DFT results

## MnFeNi2 (Pmmm), +1% biaxial strain in the (001) plane
LDA (VWN) results
net magnetization: 0.00 μ_B/atom